First-principles data

Task: estimate the PBEsol result for CuPdAu7 (P312, no. 149).
Answer: bulk modulus 176 GPa

Q: What does PBEsol give for ThOsH6 (R-3m) (+3% biaxial strain in the (10-10) plane)?
A: The static dielectric constant is 53.1.

Task: estimate the MACE-MPA-0 (machine-learned potential) result for HfIrGe (P-6m2, no. 187).
Answer: lowest optical phonon at the zone centre (negative if imaginary) 75.65 cm⁻¹

Task: estimate the PBEsol result for In2AlBSb4 (Amm2, no. 38).
Answer: bulk modulus 53 GPa

Q: What does HSE06+D3(BJ) give for Al3VO4Cl4 (Fmm2, no. 42) (remark: doubtful)?
A: The electron effective mass is 4.57 m_e.

Task: estimate the PET-OMat-S (machine-learned potential) result for rock-salt SnSe (Fm-3m) (-4.5% uniaxial strain along [111]) (remark: without LO-TO splitting).
Answer: highest zone-center phonon 39 cm-1

Task: estimate the PBEsol result for AlB2N3 (Cmc2_1, no. 36) ((001)-plane biaxial strain: +2%).
Answer: energy relative to the unstrained cell 12.28 meV/atom and mean in-plane stress, positive in tension 13.47 GPa

Q: What does DD-r²SCANH give for CoI3 (R-3, no. 148) (at p = 3 GPa)?
A: The calculated smallest direct gap is 1.592 eV.

Task: estimate the SevenNet-0 (machine-learned potential) result for ordered Cd0.75Zn0.25Se0.25Te0.75 (R3m, no. 160) ((10-10)-plane biaxial strain: -0.75%) (remark: without LO-TO splitting).
Answer: highest zone-center phonon 189 cm-1

Task: estimate the PBEsol result for CaZn3Ga (I4mm, no. 107).
Answer: bulk modulus 65 GPa

Q: What does r²SCAN give for Au2SiSb (R-3m, no. 166) (at the lattice parameters of Au2GeSb)?
A: The resistivity times mean free path, ρλ (in the basal plane) is 8.291 10⁻¹⁶ Ω m² and the resistivity times mean free path, ρλ (along c) is 9.496 10⁻¹⁶ Ω m².

Q: What does PBEsol give for ordered In0.25Al0.75As0.25Sb0.75 (P3m1, no. 156)?
A: The elastic constant C44 is 21.46 GPa, the Poisson's ratio (Hill average) is 0.291, the Vickers hardness (empirical estimate) is 3.894 GPa, the longitudinal speed of sound in a polycrystal is 4.370 km/s, the transverse speed of sound in a polycrystal is 2.372 km/s and the elastic Debye temperature is 257.1 K.

Q: What does PBEsol give for In2SnPb (I-4m2, no. 119) (+1% uniaxial deformation along [010]) (remark: doubtful)?
A: The mean Fermi velocity is 9.769 10⁵ m/s.

Q: What does r²SCAN give for ordered K1.5Na1.5H2F (Cm, no. 8)?
A: The density is 1.817 g/cm³, the mean distance to the nearest neighbour is 2.452 Å, the lattice constant a is 18.85 Å, the lattice constant b is 3.603 Å, the lattice constant c is 6.506 Å and the β of the conventional cell is 109.2 °.

Q: What does PET-OMat-S+D3(BJ) (machine-learned potential) give for Li2ThSnSe4 (P2/m, no. 10) ((001)-plane biaxial strain: -3%)?
A: The energy relative to the unstrained cell is 11.28 meV/atom and the mean in-plane stress, positive in tension is -2.620 GPa.

Q: What does LDA give for V2SnPtS8 (P3m1, no. 156)?
A: The magnetic moment is 0.17 μB/atom.

Task: estimate the vdW-DF2 result for LiLaYC3O9F (P3m1, no. 156).
Answer: volume 11.9 Å³/atom

Task: estimate the PBEsol+DMFT result for Ti6HfAl (P-6m2, no. 187) (under biaxial strain of +1% in the (0001) plane, other dimensions fixed).
Answer: calculated band gap 0.00 eV

Q: What does PET-OMAD-S (machine-learned potential) give for TiW (Fd-3m, no. 227)?
A: The lowest optical phonon at the zone centre (negative if imaginary) is 141.3 cm⁻¹.

Q: What does r²SCAN give for Sc4TiVPd6 (C2/m, no. 12) (remark: doubtful)?
A: The magnetic moment is 0.22 μB/atom.

Task: estimate the SevenNet-0 (machine-learned potential) result for TaW2ReP4 (C2, no. 5).
Answer: volume 14.8 Å³/atom

Q: What does PBEsol give for Pb2CdSnTe4 (P4mm) (-2.4% biaxial strain in the (110) plane)?
A: The density of states within about 0.2 eV of the Fermi level is 0.129 states/eV per atom, the energy relative to the unstrained cell is 15.78 meV/atom and the mean in-plane stress, positive in tension is -3.594 GPa.

Q: What does PBE0-1/3 give for ScIn2AlN4 (C2/m)?
A: The calculated smallest direct gap is 4.462 eV.

Task: estimate the DSH+SOC result for NaAcSbH (P-6m2, no. 187) (uniaxial [0001] strain of +2%, laterally clamped).
Answer: calculated smallest direct gap 1.451 eV